Simulation summary

monoclinic ZrO2 [P21/c], Cr on Zr's site, net spin 2 μB at charge 0 and 3 μB at charge -1 / HISS (remark: such values missed their lab check) / emission width at 0 K (electron capture at charge 0) 0.69 eV
gallium nitride, iridium incorporated on the gallium sublattice (Ir_Ga), net spin moment: 1 μB for charge +1, 2 μB for charge 0 / DFT-r2SCAN (remark: such values missed their lab check) / emission width at 0 K (hole capture at charge 0) 0.34 eV
monoclinic HfO2 [P21/c], Ru on Hf's site, net spin 2 μB at charge 0 and 1 μB at charge -1 / HISS (remark: the host also self-traps holes; such values missed their lab check) / emission width at 0 K (hole capture at charge -1) 0.54 eV
α-quartz SiO2 [P3221], As on Si's site next to a vacancy of O, net spin 1 μB at charge +2 and 0 μB at charge +1, in a metastable form at charge +1 / DFT-HSE06 (remark: it has rearranged away from the named sites; an unsure charge correction; such values missed their lab check) / emission width at 0 K (electron capture at charge +2) 0.66 eV
4H-silicon carbide, sulfur incorporated on the carbon sublattice (S_C), C(h) site, total magnetization 1 μ_B (q = +1) and 0 μ_B (q = 0) / DFT-r2SCAN (remark: such values missed their lab check) / emission width at 0 K (hole capture at charge 0) 0.47 eV
monoclinic IGZO [P2/m], rhenium incorporated on the gallium sublattice (Re_Ga), ordered cation arrangement, net magnetization 1 μB (q = +3), 2 μB (q = +2) / DD-r²SCAN (remark: such values missed their lab check) / emission width at 0 K (electron capture at charge +3) 0.53 eV
diamond cubic Si [Fd-3m], Cl on Si's site, net spin 0 μB at charge +1 and 1 μB at charge 0 / DFT-HSE06 (remark: the spin is unsure; may be a broken-symmetry spin state; such values missed their lab check) / emission width at 0 K (hole capture at charge 0) 0.08 eV
α-alumina [R-3c], ruthenium incorporated on the aluminum sublattice (Ru_Al), net spin moment: 3 μB for charge +2, 2 μB for charge +1 / HISS (remark: such values missed their lab check) / emission width at 0 K (electron capture at charge +2) 0.74 eV